ωB97M-V//ωB97X-D3(BJ) run on gaseous GeH3F, name: fluorogermane (remark: not checked against measurements) finished: adiabatic ionization energy (rearranged cation) = 10.04 eV